Relaxed structures from a DFT study of Mn on Ga's site next to interstitial F in GaN (P63mc)

They can include metastable forms, forms that only their symmetry keeps from distorting, and reference structures, such as a clean host or a free molecule. Many lattices were held, and may come from another functional. Learned potentials proposed many of the starting structures, and made any amorphous part.

A supercell with the defect (1 F, 77 Ga, 1 Mn and 78 N atoms, net moment 3 μB), relaxed in HSE06:
157
Lattice="11.1438 -2.7574 5.1846 -1.592 -8.2721 10.3692 6.3679 -5.5148 -10.3692" pbc="T T T"
F 6.371 -5.407 -9.618
N 8.03 -6.472 -8.364
Ga 6.368 -7.348 -7.776
N 6.368 -7.354 -5.815
N 9.571 -7.358 -5.799
N 12.754 -7.351 -5.825
N 4.775 -4.594 -5.81
Ga 6.364 -9.191 -5.184
Ga 9.557 -9.194 -5.178
Ga 4.773 -6.437 -5.184
Ga 7.964 -6.438 -5.187
Ga 11.155 -6.431 -5.178
N 6.358 -9.199 -3.222
N 9.547 -9.192 -3.226
N 12.721 -9.194 -3.225
N 15.85 -9.228 -3.179
N 4.775 -6.437 -3.227
N 7.958 -6.438 -3.229
N 11.151 -6.434 -3.228
N 3.184 -3.677 -3.229
N 6.365 -3.676 -3.231
Ga 4.778 -10.137 -2.589
Ga 7.957 -10.108 -2.594
Ga 11.135 -10.11 -2.588
Ga 14.296 -10.13 -2.562
Ga 6.365 -7.358 -2.593
Ga 9.553 -7.352 -2.597
Ga 12.743 -7.356 -2.594
Ga 15.924 -7.354 -2.578
Ga 4.776 -4.597 -2.594
Ga 7.955 -4.598 -2.599
N 6.392 -12.822 -0.74
N 4.779 -10.198 -0.606
N 7.962 -10.094 -0.638
N 11.139 -10.109 -0.634
N 14.315 -10.121 -0.609
N 3.197 -7.374 -0.635
N 6.361 -7.37 -0.636
N 9.552 -7.351 -0.644
N 12.742 -7.356 -0.641
N 4.778 -4.6 -0.639
N 7.955 -4.601 -0.645
N 11.145 -4.599 -0.648
N 3.188 -1.839 -0.641
Mn 4.78 -12.003 0.038
Ga 14.327 -11.956 0.011
Ga 7.967 -11.921 -0.004
Ga 11.14 -11.945 0.003
Ga 3.184 -9.204 0.018
Ga 6.371 -9.201 0.02
Ga 9.555 -9.182 0.003
Ga 12.732 -9.192 0.01
Ga 4.779 -6.436 0.002
Ga 7.959 -6.438 -0.004
Ga 11.147 -6.438 -0.011
Ga 14.329 -6.432 0.003
Ga 3.187 -3.679 0.002
Ga 6.368 -3.677 -0.004
Ga 9.551 -3.684 -0.017
Ga 1.584 -0.941 0.004
N 7.952 -11.945 1.948
N 11.147 -6.45 1.936
N 7.969 -6.425 1.949
N 9.557 -3.679 1.933
N 9.569 -14.707 1.958
N 14.335 -11.962 1.97
N 11.14 -11.947 1.956
N 4.771 -11.805 2.045
N 3.176 -9.16 1.963
N 6.377 -9.162 1.966
N 9.549 -9.193 1.956
N 12.737 -9.198 1.963
N 1.59 -6.423 1.951
N 4.783 -6.429 1.955
N 3.198 -3.686 1.956
N 6.375 -3.674 1.951
Ga 6.359 -12.869 2.604
Ga 9.546 -12.87 2.589
Ga 12.732 -12.868 2.59
Ga 7.955 -10.107 2.598
Ga 11.141 -10.11 2.594
Ga 14.331 -10.118 2.594
Ga 4.775 -10.025 2.647
Ga 9.554 -7.353 2.589
Ga 12.738 -7.357 2.591
Ga 3.181 -7.329 2.592
Ga 6.38 -7.331 2.597
Ga 1.592 -4.583 2.585
Ga 4.785 -4.595 2.594
Ga 7.969 -4.588 2.586
Ga 11.146 -4.612 2.571
Ga 3.218 -1.856 2.619
Ga 6.381 -1.837 2.586
N 14.311 -15.575 4.45
N 9.551 -12.867 4.545
N 12.732 -12.852 4.545
N 1.597 -10.11 4.544
N 11.143 -10.108 4.547
N 9.545 -7.363 4.543
N 12.749 -7.37 4.544
N 3.188 -7.342 4.544
N 11.147 -4.661 4.498
N 1.592 -4.584 4.541
N 4.782 -4.592 4.549
N 7.96 -4.589 4.539
N 6.365 -12.867 4.557
N 4.775 -10.077 4.591
N 7.956 -10.112 4.551
N 6.373 -7.342 4.551
Ga 12.732 -14.677 5.182
Ga 4.775 -11.935 5.181
Ga 7.957 -11.95 5.186
Ga 11.138 -11.941 5.183
Ga 3.176 -9.175 5.199
Ga 6.375 -9.177 5.201
Ga 9.549 -9.193 5.184
Ga 12.744 -9.201 5.182
Ga 11.148 -6.458 5.171
Ga 1.598 -6.422 5.166
Ga 4.78 -6.428 5.188
Ga 7.965 -6.427 5.188
Ga 6.375 -3.676 5.191
Ga 9.566 -3.698 5.191
N 12.743 -14.702 7.132
N 7.959 -11.952 7.138
N 11.146 -11.948 7.136
N 3.176 -9.186 7.148
N 6.366 -9.191 7.149
N 9.551 -9.191 7.138
N 1.604 -6.422 7.114
N 4.773 -6.434 7.143
N 7.949 -6.443 7.14
N 11.143 -6.432 7.13
Ga 0.008 -7.347 7.703
Ga 9.554 -12.868 7.771
Ga 12.741 -12.863 7.777
Ga 1.587 -10.11 7.776
Ga 4.77 -10.111 7.772
Ga 7.959 -10.112 7.771
Ga 11.146 -10.107 7.766
Ga 6.363 -7.355 7.779
Ga 3.18 -7.349 7.775
Ga 9.551 -7.346 7.768
N 4.769 -10.111 9.726
N 7.956 -10.113 9.722
N 11.15 -10.109 9.719
N 3.172 -7.35 9.732
N 6.362 -7.349 9.733
N 9.55 -7.347 9.722
Ga 9.553 -9.187 10.333
Ga 11.145 -11.951 10.352
Ga 3.181 -9.193 10.373
Ga 6.36 -9.19 10.351
N 11.145 -11.954 12.302
N 6.364 -9.183 12.3
N 9.557 -9.19 12.278
Ga 7.963 -10.102 12.888
